First-principles data

Q: What does DD-RSH-CAM give for Gd on Al's site in MgAl2O4 spinel (Fd-3m) (remark: the carriers may be the host's own)?
A: The ZPL (e⁻ capture at q = +1) is 7.71 eV, the reorganisation energy λ for electron capture by a centre of charge +1 is 1.45 eV, the average phonon energy ⟨ħω⟩ for electron trapping at a defect of charge +1 is 72 meV, the lower bound on the electron–phonon coupling strength (Huang–Rhys S) for electron capture at defect charge +1 is 20.0, the classical electron capture barrier ΔE_b (initial charge +1) is 6.78 eV and the vertical emission energy for radiative electron capture by the +1 state is 6.26 eV.